Calculated properties

NiMnP2O7 in C2 was studied in r2SCAN+U, where its specific heat capacity at constant volume cV (T = 298 K) equals 0.629 J/g·K.
Within r2SCAN, BaBr2·2H2O in C2/c is found to have a square root of the per-axis mean-square displacement (MSD) of Ba at 298 K of 0.129 Å, a square root of the per-axis mean-square displacement (MSD) of O at 298 K of 0.143 Å, a square root of the per-axis mean-square displacement (MSD) of H at 298 K of 0.204 Å and a square root of the per-axis mean-square displacement (MSD) of Br at 298 K of 0.144 Å.
HgCdS2 in P3m1 was studied in HSE06+SOC, where its σaa/τ at zero doping and T = 900 K equals 0.0048 ×10¹⁸ per Ω m s and its intrinsic electrical conductivity in the c direction divided by the relaxation time at 900 K equals 0.0044 ×10¹⁸ per Ω m s.
Free carriers (electrons) in SnGe3Te4 in R3m was studied in r2SCAN+SOC (remark: The undoped crystal's own electrons and holes change the coefficient by 10 μV/K or more up to 10¹⁸ per cm³ at 300 K, up to 10¹⁹ at 600 K and up to 10²⁰ at 900 K, and the second set's often at heavier doping and lower temperature too. Those values, of which some even have their sign reversed, hang on the gap, and on giving electrons and holes the same relaxation time. r2SCAN usually makes a gap too narrow. HSE06 gives these bands a gap of 0.17 eV), where its 600 K Seebeck coefficient when doped to 1e+18 carriers per cubic centimeter equals -18 μV K⁻¹, its 600 K Seebeck coefficient when doped to 1e+19 carriers per cubic centimeter equals -236 μV K⁻¹, its 600 K Seebeck coefficient when doped to 1e+20 carriers per cubic centimeter equals -177 μV K⁻¹ and its 600 K Seebeck coefficient when doped to 1e+21 carriers per cubic centimeter equals -109 μV K⁻¹.
Within r2SCAN, YScV2O8 in I-4m2 is found to have a r.m.s. amplitude of thermal vibration of O along the c-axis at T = 298 K of 0.101 Å and an rms vibrational amplitude of oxygen in a direction perpendicular to c at 298 K of 0.102 Å.
Free carriers (electrons) in NiP in Pbca was studied in r2SCAN+SOC (remark: The undoped crystal's own electrons and holes change the coefficient by 10 μV/K or more up to 10²¹ per cm³ at 300 K, up to 10²¹ at 600 K and up to 10²¹ at 900 K, and the second set's often at heavier doping and lower temperature too. Those values hang on the overlap, and on giving electrons and holes the same relaxation time. r2SCAN can close a real gap. HSE06 gives these bands no gap), where its 900 K Seebeck coefficient when doped to 1e+18 carriers per cubic centimeter equals -12 μV K⁻¹, its 900 K Seebeck coefficient when doped to 1e+19 carriers per cubic centimeter equals -12 μV K⁻¹, its 900 K Seebeck coefficient when doped to 1e+20 carriers per cubic centimeter equals -13 μV K⁻¹ and its 900 K Seebeck coefficient when doped to 1e+21 carriers per cubic centimeter equals -18 μV K⁻¹.
Within r2SCAN+SOC, electrons in Zr2TiNi4Sb4 in I-42m (remark: The undoped crystal's own electrons and holes change the coefficient by 10 μV/K or more up to 10¹⁸ per cm³ at 600 K and up to 10¹⁹ at 900 K, and the second set's often at heavier doping and lower temperature too. Those values hang on the gap, and on giving electrons and holes the same relaxation time. HSE06 gives these bands a gap of 0.69 eV) is found to have a max. power factor/τ (Seebeck magnitude ≥ 100 μV/K, T = 300 K) of 13 ×10¹⁰ W/(m K² s).
CuCo3(PO4)4 in Pm (at 300 K) was studied in r2SCAN+U, where its median heat-carrier MFP equals 17 nm, its thermal-conductivity-weighted median phonon group velocity equals 3.0 km/s and its thermal-conductivity-weighted median phonon lifetime equals 4.6 ps.
Within r2SCAN+rVV10, MgBeTe2 in Pmn21 is found to have a computed Eg of 2.34 eV.
Within r2SCAN+U, Ca2Cr2O5 in Ima2 is found to have a hull distance of 157 meV per atom and a crystallographic density Dx of 3.98 g/cm^3.
Within r2SCAN+U, CuMnO3 in P-1 (absolute temperature 300 K) is found to have a frequency ω at which the normalized cumulative κL reaches 50% of 79 1/cm and a frequency ω at which the normalized cumulative κL reaches 90% of 219 1/cm.
Within r2SCAN, Mg4CdS5 in I-4m2 (at 600 K) is found to have a single-grain lattice thermal conductivity κl (a axis, 100 nm grain) of 5.1 W/mK, a single-grain lattice thermal conductivity κl (b axis, 100 nm grain) of 5.1 W/mK and a grain-interior phonon thermal conductivity parallel to c at 100 nm grain size of 1.2 W/mK.
Electrons in Bi6WO12 in R-3 was studied in HSE06+SOC, where its maximum power factor per unit relaxation time (PF/τ) at 300 K equals 7.2 ×10¹⁰ W/(m K² s), its maximum power factor per unit relaxation time (PF/τ) at 600 K equals 17 ×10¹⁰ W/(m K² s) and its maximum power factor per unit relaxation time (PF/τ) at 900 K equals 24 ×10¹⁰ W/(m K² s).
Electrons in Cu3VO4 in I-42m was studied in HSE06+SOC, where its maximum power factor per unit relaxation time (PF/τ) at 300 K equals 9.6 ×10¹⁰ W/(m K² s), its maximum power factor per unit relaxation time (PF/τ) at 600 K equals 26 ×10¹⁰ W/(m K² s) and its maximum power factor per unit relaxation time (PF/τ) at 900 K equals 39 ×10¹⁰ W/(m K² s).
Electrons in Ca2AlSbO6 in P21/c was studied in r2SCAN+SOC, where its 900 K Seebeck coefficient when doped to 1e+18 carriers per cubic centimeter equals -555 μV K⁻¹, its 900 K Seebeck coefficient when doped to 1e+19 carriers per cubic centimeter equals -358 μV K⁻¹ and its 900 K Seebeck coefficient when doped to 1e+20 carriers per cubic centimeter equals -174 μV K⁻¹.
Free holes in MoN2 in P-6m2 was studied in HSE06+SOC, where its 300 K Seebeck coefficient when doped to 1e+18 carriers per cubic centimeter equals 361 μV K⁻¹, its 300 K Seebeck coefficient when doped to 1e+19 carriers per cubic centimeter equals 175 μV K⁻¹ and its 300 K Seebeck coefficient when doped to 1e+20 carriers per cubic centimeter equals 69 μV K⁻¹.
CeCdAsO in P4/nmm was studied in r2SCAN, where its hull distance equals 0.0 meV per atom, its atomization energy per atom equals 4.64 eV atom⁻¹ and its crystallographic density Dx equals 7.02 g/cm^3.
Within r2SCAN, RbPt2S3 in R-3m (remark: without LO-TO splitting) is found to have a maximum zone-center phonon frequency (no LO-TO splitting) of 352 1/cm.
K4CaU3O12 in Im-3m was studied in r2SCAN+SOC, where its S (undoped, τ ∝ 1/DOS, 900 K) equals 1013 μV K⁻¹.
Within r2SCAN, Dy3Cu4Ge4 in Immm is found to have a total e–ph coupling constant of 0.18, a share of the total EPC constant due to the three lowest-frequency phonon branches of 18 %, a critical temperature for superconductivity with the 4f electrons treated as nonmagnetic of 0.00 K, a superconducting transition temperature from an anisotropic calculation without 4f moments of 0.00 K, a Sommerfeld constant γ including the electron-phonon factor (1 + λ) of 5.3 mJ/(K² mol of formula units) and an electronic density of states N(EF) for both spin directions of 0.18 per eV per atom.
Free holes in Hg2CdS3 in Cmc21 was studied in HSE06+SOC, where its 600 K Seebeck coefficient when doped to 1e+18 carriers per cubic centimeter equals 649 μV K⁻¹, its 600 K Seebeck coefficient when doped to 1e+19 carriers per cubic centimeter equals 452 μV K⁻¹, its 600 K Seebeck coefficient when doped to 1e+20 carriers per cubic centimeter equals 260 μV K⁻¹ and its 600 K Seebeck coefficient when doped to 1e+21 carriers per cubic centimeter equals 104 μV K⁻¹.
Within r2SCAN+SOC, RhAsP in P21/c (remark: The undoped crystal's own electrons and holes change the coefficient by 10 μV/K or more up to 10¹⁸ per cm³ at 600 K and up to 10¹⁹ at 900 K, and the second set's often at heavier doping and lower temperature too. Those values hang on the gap, and on giving electrons and holes the same relaxation time. r2SCAN usually makes a gap too narrow. HSE06 gives these bands a gap of 0.87 eV) is found to have a thermopower S (undoped, T = 300 K) of 691 μV K⁻¹, a thermopower S (undoped, T = 600 K) of 339 μV K⁻¹ and a thermopower S (undoped, T = 900 K) of 230 μV K⁻¹.
CsTlY2S4 in P-6m2 (absolute temperature 300 K) was studied in r2SCAN+rVV10, where its cubic anharmonicity of the forces at classical thermal amplitudes as a percentage of the harmonic term equals 19, its % of heat-carrying phonon scattering from 4ph processes equals 15 and its tunnelling contribution as a percentage of thermal conductivity equals 3.
Ba2Cu2HfSe5 in C2/m was studied in r2SCAN+rVV10 (remark: without LO-TO splitting), where its maximum zone-center phonon frequency (no LO-TO splitting) equals 216 1/cm.